Simulation summary

GaTe, isolated sheet, +3% equibiaxial in-plane strain; DFT-LDA; energy relative to the unstrained cell 14.52 meV/atom; mean in-plane stress, positive in tension 2.123 N/m
HfZrW2Mo2 (Imm2), pressurized to 6 GPa; r2SCAN meta-GGA; longest distance from W to its first shell of neighbours 2.674 Å; change in volume -2.604 %